Calculated properties

According to RPBE, the (10-10) facet of IrMn3 (P6_3/mmc) (8.9 Å thick) (remark: doubtful) has a near-Fermi-level density of states (DOS, window half-width ≈ 0.2 eV) of 1.002 states/eV per atom.

At the r2SCAN level, the (100) facet of B19 PtTi (Pmma) (11.6 Å thick) shows a near-Fermi-level density of states (DOS, window half-width ≈ 0.2 eV) of 1.021 states/eV per atom.

At the LDA level, a two-dimensional crystal of S2TaTe2W (Cm) (2L) shows a near-Fermi-level density of states (DOS, window half-width ≈ 0.2 eV) of 0.671 states/eV per atom.

According to PBEsol, the (100) surface of RhGe (Pnma) (5.7 Å film) (remark: doubtful) has a near-Fermi-level density of states (DOS, window half-width ≈ 0.2 eV) of 0.637 states/eV per atom.

At the optB86b-vdW level, the (001) surface of CdO (Fm-3m) (4.7 Å film) shows a near-Fermi-level density of states (DOS, window half-width ≈ 0.2 eV) of 0.123 states/eV per atom.

At the LDA level, the (110) facet of B4Cr (Immm) (4.8 Å thick) (remark: doubtful) shows a near-Fermi-level density of states (DOS, window half-width ≈ 0.2 eV) of 0.495 states/eV per atom.

At the PBE level, the (100) surface of Al3Sn (I4/mmm) (8.5 Å film) shows a near-Fermi-level density of states (DOS, window half-width ≈ 0.2 eV) of 0.502 states/eV per atom.

At the PBE level, NbWMo (Cmcm) shows a near-Fermi-level density of states (DOS, window half-width ≈ 0.2 eV) of 0.467 states/eV per atom.

According to LDA, the (10-10) facet of MoN2V (P-3m1) (7.2 Å thick) has a near-Fermi-level density of states (DOS, window half-width ≈ 0.2 eV) of 0.653 states/eV per atom.

According to LDA, the (11-20) facet of ordered IrPdGe0.5Si0.5 (P3m1) (6.2 Å thick) has a near-Fermi-level density of states (DOS, window half-width ≈ 0.2 eV) of 0.521 states/eV per atom.

According to r2SCAN, the (110) facet of NbSi4Ti (F222) (4.1 Å thick) (remark: doubtful) has a near-Fermi-level density of states (DOS, window half-width ≈ 0.2 eV) of 0.520 states/eV per atom.

At the PBEsol level, PtSeTe (P3m1) shows a near-Fermi-level density of states (DOS, window half-width ≈ 0.2 eV) of 0.340 states/eV per atom.

According to PBE, CGeSiSn (P3m1) has a near-Fermi-level density of states (DOS, window half-width ≈ 0.2 eV) of 0.064 states/eV per atom.

At the PBEsol level, the (101) facet of HfO4Ta (P4/mmm) (11.5 Å thick) shows a near-Fermi-level density of states (DOS, window half-width ≈ 0.2 eV) of 0.551 states/eV per atom.

At the PBEsol level, a thin film exposing the (311) face of Pd (t ≈ 10 Å, outermost Pd atoms replaced with Fe) shows a near-Fermi-level density of states (DOS, window half-width ≈ 0.2 eV) of 1.103 states/eV per atom, a spin polarization near the Fermi level of -47.25 % and a highest spin magnetic moment among all atomic sites of 3.227 Bohr magnetons.

At the PBE level, the (100) surface of MoSiO4 (Cmmm) (9.5 Å film) shows a near-Fermi-level density of states (DOS, window half-width ≈ 0.2 eV) of 0.214 states/eV per atom.

According to PBE, the (100) facet of Al6CuPt2 (I4/mmm) (6.2 Å thick) (remark: doubtful) has a near-Fermi-level density of states (DOS, window half-width ≈ 0.2 eV) of 0.456 states/eV per atom.

According to PBE, CGeSi2 (P-4m2) has a near-Fermi-level density of states (DOS, window half-width ≈ 0.2 eV) of 0.109 states/eV per atom.

At the PBE level, a thin film exposing the (111) face of W (t ≈ 7 Å, outermost W atoms replaced with Fe) shows a near-Fermi-level density of states (DOS, window half-width ≈ 0.2 eV) of 0.934 states/eV per atom, a spin polarization near the Fermi level of -14.93 % and a highest spin magnetic moment among all atomic sites of 2.398 Bohr magnetons.

According to optB86b-vdW, the (110) facet of Ru (Fm-3m) (6.7 Å thick) has a near-Fermi-level density of states (DOS, window half-width ≈ 0.2 eV) of 1.174 states/eV per atom.

At the PBE level, the (11-20) surface of La2CoNi (R3m) (8.1 Å film) (remark: doubtful: the cell's symmetry or starting geometry may have kept it from a lower structure) shows a near-Fermi-level density of states (DOS, window half-width ≈ 0.2 eV) of 0.763 states/eV per atom.

At the PBE+D3(BJ) level, a two-dimensional crystal of C2CuN2S2 (P-1) (1 layer thick) (remark: not the ground state; doubtful: the run may have ended in a false, metastable or unconverged electronic or spin state) shows a near-Fermi-level density of states (DOS, window half-width ≈ 0.2 eV) of 0.447 states/eV per atom and a spin polarization near the Fermi level of 2.42 %.

At the PBEsol level, TiNbN2 (I41/amd) shows a near-Fermi-level density of states (DOS, window half-width ≈ 0.2 eV) of 0.438 states/eV per atom.

At the LDA level, a two-dimensional crystal of 1T-NbSe2 (1 layer thick) shows a near-Fermi-level density of states (DOS, window half-width ≈ 0.2 eV) of 0.695 states/eV per atom.